## single CuInP₂S₆-type layer of CuInP₂S₆, polar mode amplitude set to zero at the polar-phase cell parameters, biaxial strain -2%
HSE06 on r2SCAN+rVV10 geometries results
remark: not checked against measurements
energy measured from the polar state: 165.56 meV per 10-atom cell

## a CuInP2S6-type monolayer of CuInP2Se6, in a form with the mobile ion in the middle plane, moved towards the other metal, on the polar form's lattice
DFT (r2SCAN) results
remark: not checked against measurements
energy measured from the polar state: 126.88 meV per 10-atom cell